HSE06 hybrid DFT predicts that an In atom (bonded to 5 O at 2.08 to 2.44 Å; 2.4 Å from the defect's centre; 6.0 Å into the amorphous InGaZnO4 from the other interface) at an O vacancy with added F (charge +1; 6.0 Å into the amorphous InGaZnO4 from the interface) in a stack of amorphous Al<sub>2</sub>O<sub>3</sub> film on amorphous InGaZnO<sub>4</sub> (remark: one small model of the interface; includes a wider rearrangement of the stack) has an intrinsic-atomic-orbital (IAO) charge of In (ground state) of 1.12 e.
HSE06 hybrid DFT gives an In atom (bonded to 5 O at 2.08 to 2.19 Å; 2.3 Å from the defect's centre; 1.3 Å into the amorphous In2O3 from the interface) at an O vacancy (charge +2; 2.6 Å into the amorphous In2O3 from the interface) in a stack of amorphous HfO2 on amorphous In2O3 (remark: one small model of the interface; includes a wider rearrangement of the stack) an intrinsic-atomic-orbital (IAO) charge of In (ground state) of 1.19 e.